RPBE on r2SCAN geometries predicts that substitutional rhenium on an tantalum site in a-Ni50Ta50 (averaged over the different sites) (remark: not checked against measurements; a learned potential made the glass; only 2 sites gave a value) has an energy of substitution with Re and Ta chemical potentials taken from the bulk elements of -0.15 eV.

hybrid DFT (HSE06) gives As on O's site in monoclinic HfO2 (P21/c) (on the 4e site with 3 Hf + 1 O neighbours at a mean 2.19 Å) (remark: an unsure finite-size correction; the host's gap may be too narrow; not checked against measurements) a (7+/5+) thermodynamic transition level above the valence band edge of 1.12 eV and a (7+/5+) thermodynamic transition level below the conduction band edge of 4.60 eV.

HSE06 on r2SCAN geometries gives an O atom (bonded to 1 In and 2 Ga; 3.74 Å from the defect) at interstitial H (charge -1; as H on metal; nearest metals In at 1.7 Å, Ga at 1.8 Å, Ga at 2.5 Å, Zn at 3.1 Å and Ga at 3.4 Å) in amorphous In-Ga-Zn oxide (In:Ga:Zn = 1:2:1) (remark: such values missed their lab check; a learned potential made the glass; usually not the lowest form at this charge; includes a lasting rearrangement of the glass) a ¹⁷O C_Q of 4.03 MHz.

hybrid DFT (HSE06) predicts that Si on P's site in InAlP2 (P-4m2) has a d_min(Si–Al), q = +1 of 2.44 Å, a magnitude of the Si displacement from its lattice site for defect charge +1 of 0.21 Å, a d_min(Si–Al), q = 0 of 2.43 Å, a magnitude of the Si displacement from its lattice site for defect charge 0 of 0.11 Å, a d_min(Si–Al), q = -1 of 2.41 Å and a magnitude of the Si displacement from its lattice site for defect charge -1 of 0.02 Å.

r2SCAN+rVV10 gives the ligand transfer F* + Ga(NMe2)3 → NMe2* + GaF(NMe2)2, which hands NMe2 to a top Al atom (originally bonded to 2 O and 2 F) on fluorinated α-Al2O3(0001), θ(F) = 10.2 nm⁻² (simulation cell with a 1.37 nm² cross-section parallel to the surface) (remark: the starting site has a lower form) a ZPVE correction to the adsorption energy before reaction of 0.04 eV and a zero-point vibrational energy correction to the overall reaction energy, separated reactants to separated products of 0.00 eV.

r2SCAN+rVV10 predicts that a C atom (bonded to 3 H and C; C-C 1.51 Å) of intact adsorbed acetylacetone (enol) on clean (111) surface of platinum (coverage 0.94 × 10¹⁴ cm⁻²) has a smallest bond length d(C–H) of 1.09 Å, a largest bond length d(C–H) of 1.10 Å and a height h above the top non-H atom of the adsorbate-free slab of 3.1 Å.

hybrid DFT (HSE06) predicts that near-interface V_O, monoclinic ZrO2(001) on amorphous SiO2 (1.9 Å into the amorphous SiO2 from interface 2, at a site bonded to 2 Si, Fermi level at the VBM of monoclinic ZrO2, against O2 molecules) (remark: one site in one model; not checked against measurements) has a defect formation energy in charge state +1 of 4.09 eV and a defect formation energy in charge state 0 of 5.25 eV.

PBEsol on HSE06 geometries predicts that the N_i-Y_Al associate in 2H-aluminum nitride (charge +2, spin 1/2, about C1 symmetry, nucleus: Al with 4 N at 1.83 to 2.00 Å, 2.49 Å from the atom with the most spin) (remark: the isotropic part lacks core polarization) has a ²⁷Al isotropic hyperfine coupling constant of 23.8 MHz and a ²⁷Al anisotropic hyperfine constant b (A∥ = a + 2b) of 4.61 MHz.